Computed values

- rutile SnO2 (space group P42/mnm), In on Sn's site next to Nb on Sn's site, charge +1, spin 1/2, about Cs symmetry, nucleus: Sn with 6 O at 2.01 to 2.18 Å, 2.18 Å from the atom with the most spin: PBEsol on HSE06 geometries (remark: the isotropic part lacks core polarization) isotropic ¹¹⁹Sn hyperfine coupling a 125 MHz, axial ¹¹⁹Sn hyperfine coupling b (A∥ = a + 2b) 3.14 MHz